DFT results

| Formula | Space group | Theory | Remark | Formation energy [eV/atom] |
|---|---|---|---|---|
| Sn$_6$AsP$_5$ | Cm | SCAN+rVV10 | - | 0.05 |
| CdAu$_2$Sn | Pm | revTPSS | doubtful: it includes the strain energy of another functional's geometry | -0.16 |
| Ti3VGa2N2 | P3m1 | MACE-MPA-0 (machine-learned potential) | - | -1.11 |
| In$_2$Al$_2$As$_3$Bi | Amm2 | DFT-HSE06 | doubtful: it includes the strain energy of another functional's geometry | -0.33 |
| SrBiBO$_4$ | C2/m | DFT-r2SCAN | - | -2.36 |
| Na$_2$HgTe | Fm$\bar{3}$m | DFT-HSE06 | - | -0.72 |
| ordered Sn$_{0.5}$Si$_{0.5}$PbO$_4$ | C2/m | DFT (LDA) | - | -1.75 |
| ZrNb2Mo3 | P4/mmm | DFT-HSE06 | doubtful: it includes the strain energy of another functional's geometry | -0.03 |